DFT results

DFT-r2SCAN run on Cu5Ag4 (I4/mmm) finished: volume = 14 Å3/atom
DD-r2SCANH with spin-orbit coupling run on Cu3TaSe4 (I-42m) finished: difference between the lowest direct and fundamental band gaps (E_dir − E_g) in DD-r2SCANH = 0.25 eV
DFT-r2SCAN run on Li2Ni2Si (R-3m) finished: volume = 11 Å3/atom
r2SCAN+rVV10 run on MgHgSe2 (I-42d) finished: magnetization M = 0.0 μB per atom